Simulation summary

1. bare Ru(0001) surface, reaction Ru(dmbd)(CO)3 → C9H9O3Ru* + H* (by C-H scission; Ru(dmbd)(CO)3 = tricarbonyl(2,3-dimethylbutadiene)ruthenium) at a full inhibitor layer of 3-hexyne (bound by hexyne → C6H9* + ½ H2; 3.2 per nm²), supercell area of 1.57 nm²: r²SCAN+rVV10 (remark: the inhibitors move aside, over an unknown barrier) transition-state C–H distance (reacting atoms) 1.93 Å, transition-state H–Ru distance (reacting atoms) 1.87 Å, transition-state C–Ru distance (reacting atoms) 3.66 Å